Calculations on Ag$_{2}$Cr$_{2}$SnS$_{6}$ [C2/m, monoclinic] with PBEsol yield a volume per atom of 22 Å3/atom.

With HSE06, we obtain for a neutral Se-on-S antisite defect (site 4 of 5) in Cd$_{2}$Zn$_{4}$S$_{5}$Se [Cm, monoclinic] (36-atom simulation cell) a computed largest energy gap near the Fermi level of 2.312 eV and a computed ε(lowest unoccupied) − ε(highest occupied) of 2.312 eV.